DFT results

1. CsNaLiAs (space group R3m, #160): PET-OMAD-S+D3(BJ) (machine-learned potential) formation energy per atom -0.46 eV atom⁻¹
2. KInSi2O6 (space group C2/c, #15): PBEsol formation energy per atom -2.45 eV atom⁻¹
3. Ca2SnO4 (space group Pbam, #55): LDA calculated smallest direct gap 2.727 eV; vs measured: band gap 5.05 eV
4. MgScInS4 (space group Imma): PET-OMAD-S (machine-learned potential) lowest optical phonon frequency at Γ (imaginary shown as negative) 71.61 cm-1, average lattice thermal conductivity at 300 K 7.207 W m⁻¹ K⁻¹, mean phonon thermal conductivity κph at 300 K, excluding phonon-isotope scattering 7.232 W m⁻¹ K⁻¹